crystal  symmetry  functional  remark  energy of formation [eV/atom]
Ge2Sb2SeTe4  Cm  DFT-HSE06  doubtful: it includes the strain energy of another functional's geometry  -0.07